Calculated properties

ωB97M-V//r2SCAN+rVV10 predicts that O3 adsorbed on α-cristobalite SiO2(101) with 4.9 F per nm² (coverage 0.61 per nm², intact) (remark: not checked against measurements) has an adsorption energy, defined as E(adsorbate/surface) − E(surface) − E(free adsorbate) of -0.26 eV.

optB88-vdW//rev-vdW-DF2 gives HCl adsorbed on Ru(0001) precovered with 7.9 Cl per nm² (1.02 nm² cell) (remark: the same calculation in rev-vdW-DF2 missed its lab check on clean surfaces) an energy of adsorption (negative = exothermic) of -0.21 eV.

rev-vdW-DF2//r2SCAN+rVV10 gives Si(OEt)4 adsorbed on bare bixbyite In2O3(111) (molecular adsorption, coverage 0.56 nm⁻²) (remark: not checked against measurements) an adsorption energy, defined as E(adsorbate/surface) − E(surface) − E(free adsorbate) of -1.75 eV.

HSE06-D3//r2SCAN+rVV10 predicts that atomic O adsorbed on fluorinated anatase TiO2(101), with 5.2 terminal F and 5.2 bridging F per nm² (coverage 0.86 per nm²) (remark: not checked against measurements) has an adsorption energy, defined as E(adsorbate/surface) − E(surface) − E(free adsorbate) of -1.27 eV and an adsorption energy with respect to 1/2 O2(g) of 1.44 eV.

ωB97M-V//r2SCAN+rVV10 gives a freestanding WS2 monolayer with adsorbed CF2 (molecular adsorption, coverage 0.72 nm⁻²) (remark: not checked against measurements) an adsorption energy, defined as E(adsorbate/surface) − E(surface) − E(free adsorbate) of -0.16 eV.

HSE06-D3//r2SCAN+rVV10 gives CO2 on 1 ML H-capped Si(111) (one H atop each top Si) (molecular adsorption, coverage 0.87 nm⁻²) (remark: not checked against measurements) an adsorption energy, defined as E(adsorbate/surface) − E(surface) − E(free adsorbate) of -0.16 eV.

RPBE-D3//r2SCAN+rVV10 gives AlMe2Cl adsorbed on amorphous HfO2 with 6.7 F per nm² (molecular adsorption, coverage 0.84 nm⁻²) (remark: not checked against measurements; one small patch, and a learned potential made the glass; counts from the monomer, though the vapour can be largely dimers; the surface is metastable, as it has a lower form) an adsorption energy, defined as E(adsorbate/surface) − E(surface) − E(free adsorbate) of -1.61 eV.

RPBE//rev-vdW-DF2 gives AlH2(N(CH3)2) adsorbed on Mo(110) (remark: the same calculation in rev-vdW-DF2 missed its lab check) an energy of adsorption (negative = exothermic) of -1.98 eV and a ΔEf [Al(s), CH4(g), NH3(g), H2(g) reference] of 0.78 eV.